DFT results

Q: What does PBE0@PBE give for rhombohedral NaLiNb₂O₆ (sodium lithium niobium oxide) [No. 146] (pressure: 4.5 GPa)?
A: The calculated band gap is 5.82 eV.

Task: estimate the PBEsol result for 4H-carborundum [No. 186] ((0001) biaxial strain, ε = +0.75%).
Answer: calculated band gap 2.13 eV
Measurements on unstrained SiC (4H, P63mc) find a band gap of 3.26 eV (below 5 K).

Task: estimate the GW (G0W0@PBE) result for monoclinic Bi₂TiWO₈ (bismuth titanium tungsten oxide) [No. 5].
Answer: calculated band gap 3.00 eV

Task: estimate the GW (G0W0@PBE) result for rhombohedral strontium hafnium oxide [No. 160].
Answer: calculated band gap 5.49 eV
Experimentally, SrHfO3 (cubic perovskite, Pm-3m) has a band gap of 6.1 eV.